DFT results

1. zinc-blende GaAs in F-43m, #216, Ir replacing Ga, charge +1, 1 unpaired electron, no free-carrier scattering, 1e20 defects/cm³: PBEsol (partly with r2SCAN force constants) + T-matrix and Boltzmann transport (remark: the same calculation in r2SCAN missed its lab check on dopants that give free carriers; leaves out scattering by the defect's spin or reorientation; rough, as its electronic state depends on the k-points) lattice thermal conductivity κ<sub>L</sub> at room temperature in the mass-only approximation for defect scattering 22.4 W m-1 K-1
2. substitutional rhodium on an tungsten site in a-W<sub>2</sub>N, mean over sites: PBEsol on r2SCAN geometries (remark: not checked against measurements; a learned potential made the glass; sites were chosen for an easy hop of the host's atom) binding energy of the solute–V_W pair at neighbouring sites (positive = bound) 0.01 eV
3. aqueous reaction GeH<sub>3</sub>-OH + H<sub>3</sub>O⁺ (acid hydrolysis of the Ge-O bond), 3 further explicit waters, etchant at 1 mol/L, associative path: ωB97M-V/C-PCM//B3LYP-D4 (remark: this method missed its lab check) G(reactant complex) − G(separated reactants) at 25 °C 20.9 kJ/mol, ΔG‡(TS1) vs. separated reactants (Ge–O formation + H transfer, 25 °C) 30.4 kJ/mol, ΔG<sub>IM</sub> relative to the sum of the isolated reactants (adduct intermediate, T = 25 °C) 19.1 kJ/mol, ΔG‡ of the second TS (Ge–O scission with H transfer, 25 °C) measured from the separated reactants 33.4 kJ/mol, Gibbs free energy change from the separated reactants to the product complex at 25 °C 20.2 kJ/mol
4. Mo<sub>2</sub>N in I4<sub>1</sub>/amd, #141, Mg diffusing interstitially: PBEsol on r2SCAN geometries (remark: not checked against measurements; the host's order may not be its lowest; the perfect host can distort, which makes this less sure; a lower path may be missing) migration energy for three-dimensional diffusion 0.60 eV, highest saddle-point energy along the Mg diffusion path relative to bulk Mg 6.50 eV